DFT results

PBEsol on HSE06 geometries predicts that Hf substituting for Al next to a missing Al atom in wurtzite aluminum nitride in P6<sub>3</sub>mc (charge +1, spin 3/2, about Cs symmetry, nucleus: N with 3 Al at 1.87 to 1.89 Å, with the most spin, mean of 2 alike) (remark: the ground state is unsure) has an isotropic ¹⁴N hyperfine coupling a of 7.01 MHz, an axial ¹⁴N hyperfine coupling b (A∥ = a + 2b) of 10.7 MHz, a quadrupole coupling eQVzz/h of ¹⁴N of 4.72 MHz and a net spin on the atom (in its Voronoi cell) of 0.727 electrons.